r²SCAN predicts that triclinic Ga4Cu5 (space group P-1, no. 2) has a reflectance (450 nm) of 70 %, a reflectance (550 nm) of 74 %, a reflectance (633 nm) of 76 % and a reflectance (650 nm) of 77 %. r²SCAN predicts that orthorhombic AlPtTm (space group Pnma, no. 62) (remark: metallic, and in good metals electrons carry most of the heat) has an electronic thermal conductivity by Wiedemann Franz at 300 K of 27 W/(m K), a bulk over shear modulus of 2.99, a longitudinal sound speed of 4.03 km/s, a transverse sound speed of 1.94 km/s, a mean sound speed of 2.18 km/s, a Debye temperature of 244 K and a minimum lattice thermal conductivity of 0.62 W/(m K). r²SCAN gives rhombohedral ordered W0.875Mo0.125 (space group R-3m, no. 166) a states at Fermi level with spin-orbit coupling of 0.38 per eV per atom. r²SCAN+rVV10 gives hexagonal ordered SnTa0.5Nb0.5Te2 (space group P-6m2, no. 187) a wavelength (dip in reflectance) of 420 nm and a reflectance (dip in reflectance) of 40 %. r²SCAN predicts that CaSn3(P2O7)2 (space group P21/c) has an electron mass (at 5° from the normal to the bc plane) of 1.5 m_e, an electron mass (along b) of 3.3 m_e and an electron mass (at 5° from c) of 6.0 m_e. r²SCAN predicts that monoclinic SrTeO3 (space group C2, no. 5) has an electron mass (along b) of 5.2 m_e, an electron mass (at 7° from c) of 17 m_e and an electron mass (at 7° from the normal to the bc plane) of 38 m_e. r²SCAN gives hexagonal Ag3MgCa2 (space group P63/mmc, no. 194) a resistivity times mean free path along worst axis of 15.8 ×10⁻¹⁶ Ω m². r²SCAN+U gives trigonal UMnBaO6 (space group P312, no. 149) a mean electron effective mass of 10.00 electron masses. r²SCAN+rVV10 shifted to the HSE06 gap predicts that triclinic C8H18Cu3N12O6S2 (space group P-1, no. 2) has a refractive index at long wavelengths of 1.74, an electronic permittivity of 3.01, a refractive index at 589 nm of 1.78, a birefringence at long wavelengths of 0.362, a birefringence at 589 nm of 0.405 and a Abbe number of 21. r²SCAN predicts that cubic PdFe4W (space group F-43m, no. 216) has a mean Bader basin volume (W) of 16.0 Å³, a mean Bader basin volume (Fe) of 10.9 Å³ and a mean Bader basin volume (Pd) of 16.2 Å³. r²SCAN predicts that monoclinic Sn2Au2PtGe2 (space group C2/m, no. 12) has a resistivity times mean free path along worst axis of 20.2 ×10⁻¹⁶ Ω m². r²SCAN predicts that monoclinic RuFeP4 (space group P2/m, no. 10) has a bulk over shear modulus of 1.21, a longitudinal sound speed of 8.41 km/s, a transverse sound speed of 5.27 km/s, a mean sound speed of 5.80 km/s, a Debye temperature of 723 K and a minimum lattice thermal conductivity of 1.8 W/(m K). r²SCAN+U gives rhombohedral TiCr2NiO6 (space group R3, no. 146) a formation energy of -2.41 eV per atom. r²SCAN predicts that La6RhZn2 (space group P-62m) has a formation energy of -0.32 eV per atom. r²SCAN+U gives triclinic Fe3Cu2P6TeO24 (space group P1, no. 1) an energy above hull of 60 meV/atom, a density of 3.63 g/cm³ and a formation energy with spin-orbit coupling of -1.975 eV/atom. r²SCAN gives orthorhombic Co3Fe (space group Immm, no. 71) a field gradient Vzz (Fe) of -1.06 ×10²¹ V/m² and a field gradient's asymmetry (Fe) of 0.57. r²SCAN+rVV10 predicts that RbBaPTe4 (space group P21/m) has an energy above hull of 70 meV/atom, a cohesive energy of 3.24 eV/atom, a density of 4.72 g/cm³ and a formation energy with spin-orbit coupling of -0.866 eV/atom. r²SCAN gives tetragonal Pd5ScSb (space group P4/mmm, no. 123) a bulk modulus of 148 GPa. HSE06 gives hexagonal BeLi6O4 (space group P63mc, no. 186) a computed least direct gap of 6.79 eV and a computed band gap with spin-orbit coupling of 6.79 eV. r²SCAN+rVV10 gives Cs2NaLiTe2 (space group Ibam) a computed band gap of 2.67 eV. r²SCAN+U gives rhombohedral V3CrMg2O8 (space group R-3, no. 148) a volume of 10.6 Å³ per atom. r²SCAN predicts that Co2N (space group Pnnm) has a quadrupole coupling size (N) of 0.297 MHz and a highest NQR line (N) of 0.250 MHz. r²SCAN predicts that WRhP2 (space group P63/mmc) has a permittivity at 633 nm (ε1) of 9.4 and a permittivity at 633 nm (ε2) of 17. r²SCAN gives rhombohedral MnCuS2 (space group R3m, no. 160) a formation energy of -0.68 eV per atom.